DFT results

Crystal	Theory	Activation barrier from the adsorbed reactant [eV]	Energy of the transition state relative to the gas-phase reactant [eV]
surface reaction C$_{2}$H$_{2}$_ads → CHC_ads + H_ads on single-crystal Ir(211)	RPBE//rev-vdW-DF2	0.49	-2.07